r²SCAN run on RuSn (#198), (100) face finished: surface energy σ = 1.39 J m⁻²
r2SCAN+rVV10 run on LaCoGe3 (I4mm) finished: ω_p,mid/ω_p,max (principal values) = 0.94, solar absorptance of a flat surface = 44 %, luminous transmittance in daylight (10 nm film) = 18 %, LSPR quality factor −ε′/ε″ (λ = 633 nm) = 0.00, R(633 nm) = 58 %, absolute reflectance anisotropy between polarizations at 633 nm = 0 points
r²SCAN run on K2Te2 (potassium ditelluride) (#194) finished: bulk modulus B = 13 GPa
HSE run on KGaPH (#156) finished: mean atomic volume = 20.2 Å3/atom
r²SCAN run on Ru3ZnSi2 (#123) finished: formation energy = -0.50 eV atom⁻¹
r²SCAN run on Lu3S4 (#139) finished: theoretical density = 7.10 g/cm³, E_compound − E_competing phases = 40 meV/atom, atomization energy per atom = 5.79 eV atom⁻¹, D(E_F) = 0.21 per eV per atom
r²SCAN run on Nb2CuAl3 (#166), (02-21) face finished: vacuum work function = 4.34 eV
r2SCAN0 run on Cd3BeTe4 (I-42m) (remark: without LO-TO splitting) finished: highest optical phonon frequency at Γ = 421 cm^-1